Calculated properties

r²SCAN+rVV10 gives BuSH adsorbed on bare cubic TaN(100), distorted (undissociated, 0.65 molecules/nm²) (remark: the thin slab distorts; the surface is metastable, as it has a lower form) a net QTAIM charge of the adsorbate of -0.03 e and a ΔΦ of -0.57 eV.
transition-state theory on r²SCAN+rVV10 gives the reaction MoCl5 → MoCl4* + Cl* on bare WC(0001), ending in W (10 Pa gas pressure, 0.88 nm² cell) (remark: this method missed its lab check on sticking probabilities; a lower, reacted state exists; an upper limit; no saddle was found; the adsorbed molecule has a nearly broken bond) a log10 of the site-normalized net reaction rate in s⁻¹ at 150 °C, with competing channels neglected of 4.2, a log10 of the site-normalized net reaction rate in s⁻¹ at 250 °C, with competing channels neglected of 4.1, a log10 of the site-normalized net reaction rate in s⁻¹ at 350 °C, with competing channels neglected of 4.1 and a log10 of the site-normalized net reaction rate in s⁻¹ at 450 °C, with competing channels neglected of 4.1.
r2SCAN gives an interstitial Ni solute atom in hydrogen-containing amorphous silicon nitride (SiN:H, 20% H) (charge +1, Fermi level at the gap centre, ⟨lowest-energy site⟩ averaged over the simulation cells) (remark: not checked against measurements; the glass is a bond-switching model) a solution energy with respect to elemental bulk Ni of 1.70 eV and an insertion energy relative to an isolated Ni atom of -2.89 eV.
r²SCAN ΔSCF gives a Pd(Zr) center in monoclinic ZrO2 (charge 0, atom: O with 1 Pd at 1.96 Å and 2 Zr at 2.09 to 2.12 Å, 2.0 Å from the defect) (remark: such values missed their lab check) an O 1s BE shift referenced to the same crystallographic site in the pristine host of 0.48 eV, an O 1s XPS chemical shift vs. the mean of all oxygen sites in the defect-free crystal of 0.25 eV, an initial-state term of ΔE_B(O 1s) (defective minus perfect crystal, same site) of 0.98 eV and a final-state relaxation contribution to the O 1s BE shift from the perfect-lattice value at the same site of -0.50 eV.
scalar-relativistic MP2 predicts that an isolated pair of neutral V and Ru atoms (lowest electronic state found, classical scattering by the repulsive part of the potential, by centre-of-mass energy) (remark: not checked against measurements; less sure, as one determinant describes the pair poorly; far from CCSD(T), as second order isn't enough) has a momentum transfer cross-section σ_mt at a collision energy of 100 eV of 3.50 Å², a momentum transfer cross-section σ_mt at a collision energy of 300 eV of 2.33 Å², a momentum transfer cross-section σ_mt at a collision energy of 1000 eV of 1.35 Å² and a momentum transfer cross-section σ_mt at a collision energy of 3000 eV of 0.698 Å².
r2SCAN predicts that an O atom (bonded to 2 In and 1 Ga; 3.48 Å from the defect) at interstitial H (charge -1; as H on metal; nearest metals Ga at 1.5 Å, Zn at 2.3 Å, Ga at 2.5 Å, Ga at 2.9 Å and Zn at 3.0 Å) in InGaZnO4 with an amorphous structure (remark: not checked against measurements; a learned potential made the glass; the structure isn't a minimum in HSE06; usually not the lowest form at this charge; without the cell's charged background, about 0.2 eV higher per unit of positive charge; with the core hole its sign may differ) has an initial-state O 1s core-level binding energy shift relative to the O average in the defect-free film of 0.15 eV and an O 1s binding energy shift without final-state effects, relative to the same atom in the absence of the defect of -0.05 eV.
PBEsol on r²SCAN+rVV10 geometries gives oxygen-deficient Al-doped rutile TiO2 (2 Ti-site Al and 1 O vacancy in 16 f.u.) (lowest-energy configuration found, (110) film strained 50% of the way to the IrO2 lattice, space group Cm, ideal rutile axes with a ≤ b) (remark: not checked against measurements; the rutile cell can't hold a distortion that may lower it; for one orientation of the dopants) an average Born effective charge of Al along the a axis of 3.97 e, an average Born dynamical charge of Al along b of 3.97 e, a mean aluminum Born dynamical charge along c of 3.50 e, an average Born effective charge of Ti along the a axis of 5.56 e, an average Born dynamical charge of Ti along b of 5.56 e and a mean titanium Born dynamical charge along c of 6.65 e.
PBEsol (partly with r²SCAN force constants) + T-matrix and Boltzmann transport predicts that a Ni(i) center in B1 MgO (neutral charge state) (remark: the same calculation in r2SCAN missed its lab check; rough, as an atom is too loosely held to be harmonic) has a defect concentration n_d that lowers κ_L by 10% at 300 K of 9.7e+18 per cm³ and a defect concentration n_d that lowers κ_L by 50% at 300 K of 1.2e+20 per cm³.